DFT results

formula; symmetry; system; theory; calculated smallest direct gap [eV]; lab value
SrScAgSe₃; Cmcm, orthorhombic; -; BLYP; 1.256; -
PbSe; I4/mmm, tetragonal; at 2 GPa; DFT-HSE06; 1.450; PbSe (rocksalt, Fm-3m) at ambient pressure: smallest direct gap 0.29 eV (300 K)